At the r²SCAN+D3(BJ)-ATM level, AlGaSrTe4 (P4/nbm, #125) (remark: doubtful) shows a static dielectric constant κ of 11.1. At the PET-OMAD-S (machine-learned potential) level, RuWTa2 (F-43m, #216) (remark: without LO-TO splitting) shows a highest phonon wavenumber at q = 0 (without LO–TO splitting) of 201 cm^-1.